indium tantalate [Cmcm], -0.8% equibiaxial strain in (001)
functional: hybrid DFT (HSE06)
longest distance from Ta to its first shell of neighbours: 1.893 Å
strain normal to the (001) plane: 0.637 %